LAK on r2SCAN geometries run on InGaZnO4 quenched into the amorphous state at 3 K ps⁻¹, In atom (bonded to 5 O and 1 H; to 6 O without the defect; 1.87 Å from the defect) at an O vacancy holding one H (charge -1; as H on metal; the missing O was bonded to 1 In, 1 Ga and 2 Zn; nearest metals Zn at 1.6 Å, Zn at 1.9 Å, Ga at 2.2 Å, In at 2.6 Å and Ga at 3.0 Å) (remark: such values missed their lab check, which had only other elements; a learned potential made the glass; metals trap two of the electrons, and in HSE06 such forms are almost never as stable as charge +1) finished: C_Q(¹¹⁵In) = -348 MHz